Calculated properties

At the optB86b-vdW on r2SCAN geometries level, vacancy-mediated Ti diffusion in V2AlC (vanadium aluminum carbide) in #194 (replacing aluminum, with an aluminum-site vacancy as its partner) (remark: not checked against measurements) shows an E_b(solute–vacancy), with E_b > 0 for attraction of -0.02 eV.
According to DFT (PBEsol), layered hexagonal (held flat) Al0.67Sc0.33N with C on 2.08% of the anion sites and O on 2.08% of the anion sites (stress-free, one quasi-random Al32Sc16CN46O cell) (remark: not checked against measurements) has a ΔE relative to wurtzite of 46.4 meV per formula unit.
According to DD-RSH-CAM, Au in an interstitial position (Au_i) in zinc-blende aluminum phosphide (remark: a lower state may be missing; a further charge may be stable; this method missed its lab check) has a most positive stable charge state of 1 e and a lowest stable charge state of -1 e.
At the LC-ωPBE-D3(BJ)/SMD//B3LYP-D4 level, the aqueous cleavage of the Ge-O bond of Ge(OGeH3)(OH)2-OGeH3 (a cluster model of GeO2) by H2O2 (keeping its O-O bond) (3 further explicit waters, etchant at 1 mol/L, associative path) (remark: this method missed its lab check) shows a relative Gibbs energy of the post-reaction complex (25 °C, separated reactants as zero) of 38.7 kJ mol⁻¹.
At the r2SCAN+rVV10 level, the band of the O-H stretch of weakly hydrogen-bonded OH bonded to Si (the 2nd highest in wavenumber of 3 such; one mode per cell) at the reacting site after the step O-H* + HfI4 → O-HfI3* + HI on α-cristobalite SiO2(101) surface with 4.9 single silanol groups per nm² (1.6 nm² surface cell) (remark: not checked against measurements; the product may have lower forms) shows an out-of-plane IR intensity per cell of 130 km/mol.
According to LAK on r2SCAN geometries, a Zn atom (neighbours O at 1.95, 1.98, 1.98 and 2.13 Å; nearest metal Zn at 2.66 Å; 4.02 Å from the defect) at an O vacancy holding one H (charge 0; as H on metal; the missing O was bonded to 1 Ga and 3 Zn; nearest metals Zn at 1.9 Å, Zn at 2.1 Å, Ga at 2.1 Å, Zn at 3.0 Å and Ga at 3.3 Å) in amorphous Ga-Zn oxide (Ga:Zn = 1:1) (remark: a learned potential made the glass; the structure isn't a minimum in HSE06; it may ionize in a larger cell; this form is never the stable one in HSE06) has a s contribution to the local spin moment in the PAW sphere of 0.016 electrons, a p-orbital spin population in the atom's PAW sphere of 0.009 electrons and a d contribution to the atomic spin moment inside the PAW sphere of 0.007 electrons.
According to DD-r2SCAN, a Zn-site vacancy (VZn) in zinc-blende ZnSe in #216 (net magnetization 1 μB (q = +1), 0 μB (q = 0)) (remark: the same atoms are lower as another defect; from an extrapolated curve; such barriers missed their lab check, and real ones can be far lower) has an E_b,p (classical, CC diagram, q = 0 before capture) of 0.00 eV and a nonradiative hole capture barrier in the Marcus approximation, charge state 0 before capture of 0.01 eV.
According to HSE06 on r2SCAN geometries, an O atom (bonded to 1 In, 1 Ga and 2 Zn; 3.29 Å from the defect) at an O vacancy (charge +2; the missing O was bonded to 4 Zn; nearest metals Zn at 1.9 Å, Zn at 2.2 Å, Zn at 2.4 Å, Zn at 2.7 Å and Zn at 2.9 Å) in amorphous multicomponent oxide with In, Ga and Zn cations in a mole ratio of 1:1:2 (remark: such values missed their lab check; a learned potential made the glass) has a ¹⁷O quadrupole coupling C_Q (eQV_zz/h) of 2.59 MHz.
According to DD-RSH-CAM, substitutional Ca on the Al site (CaAl) in Al4Sb3As in #215 (ordered alloy) (remark: not converged with the cell's size; this method missed its lab check on levels) has a no-phonon line energy for electron trapping by the defect in charge state 0 of 1.23 eV, a d_FC (electron capture, initial charge state 0) of 0.26 eV, an average vibrational quantum for electron capture by a centre of charge 0 of 20 meV, a classical ΔE_b for nonradiative electron capture at charge 0 of 0.92 eV, a luminescence peak if a centre of charge 0 captures an electron radiatively of 0.97 eV and a luminescence band width at 300 K for capture of an electron by the defect with charge 0 of 0.28 eV.
According to rev-vdW-DF2//r2SCAN+rVV10, the reaction CoCp2 → Co(C5H5)* + C5H5* (dissociative adsorption) on clean (110) surface of W (1.13 nm² supercell) (remark: r2SCAN+rVV10 missed its lab check on barriers; a higher saddle may lie on the way; its electronic state is in doubt; the saddle covers only a later part of the step) has an activation energy referenced to an intermediate of 0.74 eV and a transition state energy with respect to the isolated reactants of -2.68 eV.
According to rev-vdW-DF2//r2SCAN+rVV10, Ge(110) with a full top-site H termination (one H per top Ge atom) after adsorbing 2.9 HCl per nm² (1.36 nm² supercell) (remark: a rebuilt layer, which a real surface needn't reach; r2SCAN+rVV10 missed its lab check on level shifts) has a ΔE_vac vs. the unmodified surface (referenced to the potential deep in the slab) of 0.71 eV.
At the HSE06 (partly with r2SCAN force constants) + T-matrix and Boltzmann transport level, a vacancy on O's site in ZnInGaO4 in R3m (ordered model, (1 Zn + 3 In)-coordinated O site, charge +2, no free-carrier scattering, 1e20 defects/cm³) (remark: the same calculation in r2SCAN missed its lab check on dopants that give free carriers; the defect's scattering is probably a little low; the real, disordered material conducts heat much less well; a lower structure may have been missed; this charge state may not be the stable one) shows an average phonon-defect scattering rate at 2 THz of 9.3 ns⁻¹.
At the r2SCAN with HSE06 band edges level, Pt in an interstitial position (Pt_i) in Ga3AlP4 in #215 (atomically ordered alloy, growth limit most favourable to defect formation, platinum chemical potential of -1.29 eV measured from the element) (remark: a lower state may be missing; not checked against measurements) shows a defect formation energy at the valence band maximum (q = +2) of 2.59 eV, a defect formation energy at the valence band maximum (q = +1) of 2.60 eV, a defect formation energy at the valence band maximum (q = 0) of 3.15 eV, a defect formation energy at the valence band maximum (q = -2) of 7.76 eV and a formation energy with the Fermi level at midgap of 3.15 eV.
According to ωB97M-V/C-PCM//B3LYP-D4, the aqueous-phase Si-C oxidation of Si(OH)F2-CH2SiH3 (cluster model of either SiC or SiCO) by H2O2 with F⁻ ion (nonconcerted oxidation, 3 additional explicit H₂O, 1 M preformed etchant complex) (remark: this method missed its lab check) has a Gibbs free energy of association of the separated reactants into the reactant complex at 25 °C of 7.5 kJ mol⁻¹, a free energy of the Si–F bond-forming transition state TS1 relative to the isolated reactants at 25 °C of 25.4 kJ mol⁻¹, a relative Gibbs energy of intermediate 1 (adduct, 25 °C, separated reactants = 0) of -6.8 kJ mol⁻¹, a free energy of the second transition state (Si-O bond formation with 3 hydrogen transfers) with respect to the isolated reactants at 25 °C of 69.8 kJ mol⁻¹, a ΔG of the second intermediate vs. separated reactants (adduct, 25 °C) of 30.4 kJ mol⁻¹ and a relative Gibbs energy of the post-reaction complex (25 °C, separated reactants as zero) of -325.8 kJ mol⁻¹.
At the LAK on r2SCAN geometries level, an O atom (bonded to 1 In, 1 Ga and 1 Zn; 3.67 Å from the defect) at interstitial H (charge +1; as a hydroxyl; nearest metals Ga at 2.5 Å, In at 2.6 Å, In at 2.8 Å, In at 2.8 Å and In at 3.1 Å) in amorphous multicomponent oxide with In, Ga and Zn cations in a mole ratio of 2:3:1 (remark: such values missed their lab check; a learned potential made the glass) shows a ¹⁷O quadrupole coupling C_Q (eQV_zz/h) of 3.77 MHz.
According to PBEsol on HSE06 geometries, the Ti-H pair (Ti_Hf–H_i) in HfO2 (hafnia) in #29 (charge -2, spin 1/2, about C1 symmetry, nucleus: Hf with 7 O at 2.05 to 2.29 Å, 3.39 Å from the atom with the most spin) (remark: hardly checked against measurements for such a metal; the electron may be partly the host's own; the isotropic part lacks core polarization) has an A_iso(¹⁷⁷Hf) of 7.21 MHz and an axial part (A∥ − A_iso)/2 of the ¹⁷⁷Hf hyperfine tensor of 0.24 MHz.